Simulation summary

With DD-r2SCAN, we obtain for N on O's site next to interstitial H in MgO (Fm-3m) (in its lowest form at each charge) (remark: the supercell may bias an open shell's anisotropy; not checked against measurements) a lowest (most negative or least positive) strain derivative of the formation energy among defect orientations, (001) biaxial tension, charge state +1, Fermi level at the valence band maximum of -111 meV/%, a largest (most positive) strain derivative of the formation energy among defect orientations, (001) biaxial tension, charge state +1, Fermi level at the valence band maximum of -97 meV/%, a strain derivative of the defect formation energy for uniaxial stress along [110] (tensile strain positive), charge state +1, E$_F$ at the VBM, minimum over defect orientations of -71 meV/% and a maximum strain derivative of the defect formation energy over orientations, uniaxial tension along [110], charge state +1, Fermi level at the VBM of -24 meV/%. With r²SCAN, we obtain for Al on Si's site next to As on Si's site in α-quartz SiO2 (P3221) (charge 0) a Si Bader charge (one atom, 4.1 Å from the defect center) of 3.23 e and a Si Bader charge (one atom, 4.5 Å from the defect center) of 3.23 e. With LC-ωPBE-D3(BJ)/SMD//B3LYP-D4, we obtain for aqueous-phase scission of the germanium–tin bond in GeH$_3$-SnH$_3$ (a molecular model for GeSn) by the F⁻ ion (reactants plus 3 explicit H2O, etchant conc. 1 M, direct non-adduct route) (remark: this method missed its lab check) a Gibbs free energy barrier at 25 °C (largest rise from the reactants or any preceding minimum) of 155.5 kJ mol⁻¹ and a log₁₀(k$_{TST}$/s⁻¹) per bond (25 °C, [etchant] = 1 M) of -14.5. With r2SCAN+rVV10, we obtain for one CO2 molecule in a-SiC:H with 42 at.% H (modeled as Si$_{40}$C$_{44}$H$_{60}$) (at the transition state in the bottleneck of one simulation cell, centered 1.55 Å from the nearest atom of the unperturbed glass, shortest contact O···H 1.92 Å) (remark: the glass is a bond-switching model; for the intact gas, which may also react with the glass) a harmonic vibrational frequency of the guest's highest mode with the glass atoms frozen of 2410 cm^-1, a 2nd highest harmonic frequency from the guest-only partial Hessian of 1350 cm^-1, a rigid-host harmonic frequency ω of guest mode 3 (in descending order of frequency) of 590 cm^-1, a 4th largest harmonic wavenumber of the guest species with the host immobilized of 550 cm^-1, a 5th largest harmonic wavenumber of the guest species with the host immobilized of 400 cm^-1 and a 6th largest harmonic wavenumber of the guest species with the host immobilized of 250 cm^-1. With rev-vdW-DF2, we obtain for H$_2$ on Cp-precovered Rh(111) (1.3 Cp/nm²) (A = 1.57 nm²) (remark: this method missed its lab check on clean surfaces; it may split as it lands) an adsorption energy, with more negative values meaning stronger binding of -0.40 eV. With r2SCAN+rVV10 on rescaled rev-vdW-DF2 geometries, we obtain for the Mo(110) slab with a single P-for-Mo substitution at 4.4 Å depth (remark: the same calculation in rev-vdW-DF2 missed its lab check on pure metals) a substitution energy of P for Mo (P referenced to gas-phase PH$_3$ minus 3/2 H$_2$, Mo to solid Mo) of -0.01 eV. With PBE0-D3(BJ)//ωB97X-D3(BJ), we obtain for the gas-phase dissociative ionization e⁻ + CuCl(SMe2) → Cu(SMe2)⁺ + Cl + 2 e⁻ (remark: not checked against measurements) a thermodynamic threshold energy at 0 K of 10.55 eV. Calculations on a Ga atom (in C4H10Ga; bonded to 2 C, and to Cl of the surface) of reacted GaEt3 (split into C4H10ClGa (with Cl from the slab, with no bond to the surface) and C2H5 (on Si)) on 2×1-reconstructed Si(100) slab with both atoms of every dimer singly Cl-terminated (areal coverage of 0.85 per square nanometer) with HSE06 ΔSCF on r2SCAN+rVV10 geometries (remark: not checked against measurements; other products may be lower) yield a core-level Ga 2p3/2 binding-energy shift (relative to Ga bonded to 3 C in gaseous GaEt3) of -0.09 eV. Calculations on atomic N adlayer on Ni(111) (A = 0.85 nm²) with optB88-vdW//rev-vdW-DF2 (remark: not checked against measurements; lies above a mixture of thinner and denser layers in rev-vdW-DF2) yield an E$_{form}$ per adsorbate (mean, 11.8 nm⁻², N$_2$(g) reference) of 0.28 eV and an E$_{form}$ per adsorbate (mean, 17.7 nm⁻², N$_2$(g) reference) of 1.27 eV. Calculations on the dissociation of gaseous Ru(NH$_2$)$_3$ into Ru(NH$_2$)$_2$ and NH$_2$ with B2GP-PLYP-D3(BJ)//ωB97X-D3(BJ) (remark: not checked against measurements; a ground state's spin is unsure) yield a 0 K bond dissociation energy of 3.36 eV. Calculations on O vacancy in amorphous In–Ga–O with a cation ratio In:Ga of 1:1 (Δμ = 0 relative to ½O$_2$, E$_F$ = CBM, sample 7 with 180 atoms) with r²SCAN (remark: a learned potential made the glass; not checked against measurements) yield an E$_{form}$ (q = 0, most stable site) of 2.48 eV. With ωB97M-V/SMD//B3LYP-D4, we obtain for the intermediate in the aqueous oxidation of the Si-H bond of Si(GeH3)2(SiH3)-H (a cluster model of SiGe) by H2O2 (3 further explicit waters, etchant at 1 mol/L, multistep oxidation; at this point: adduct) a Si-H Wiberg bond order (bond to the leaving group) of 0.90, an IAO charge on the central Si atom of 0.38 e, a leaving H atom charge (IAO) of -0.15 e and a WBI(Si–O, new bond) of 0.33. With r2SCAN+rVV10, we obtain for lanthanum and niobium co-doped tetragonal-phase ZrO$_2$ (P42/nmc), at 6.25% and 6.25% of cation sites, respectively (relaxed lattice parameters and positions (zero stress), one Zr$_{28}$La$_2$Nb$_2$O$_{64}$ SQS, no configurational averaging) an average Bader charge of La of 2.16 e, an average Bader charge of Zr of 2.69 e, an average Bader charge of Nb of 2.83 e and an average Bader charge of O of -1.33 e. Calculations on the gas-phase dissociative ionization e⁻ + ZnMe(NMe2) → ZnMe⁺ + NMe2 + 2 e⁻ with CCSD(T)//ωB97X-D3(BJ) (remark: not checked against measurements) yield a thermodynamic threshold energy at 0 K of 10.43 eV. With rev-vdW-DF2//r2SCAN+rVV10, we obtain for the reaction O(surface) + 2 HBr(g) → 2 Br(surface) + H2O(g) on TiO$_2$(110) (rutile, initially clean) following 1:2 O-to-Br exchange of 5.2 O/nm² (cell area 1.15 nm²) (remark: not checked against measurements; a rebuilt layer, which a real surface needn't reach; sensitive to the slab's thickness) an average reaction energy from zero to this coverage of -0.42 eV and a mean energy change of the reaction on going from 3.5 nm⁻² to this coverage of 0.19 eV. With HISS, we obtain for missing O atom near the interface of amorphous Al$_2$O$_3$ with amorphous In$_3$GaZn$_2$O$_8$ (d = 4.2 Å from interface 2 into a-Al$_2$O$_3$, local coordination 3 × Al) (remark: one site in one model; not converged with the cell's size; an unsure charge correction; a lower structure may be missing; the same calculation in HSE06 missed its lab check) a Hubbard U of the defect level, U_eff, with q = +1 as the middle charge state of -1.29 eV.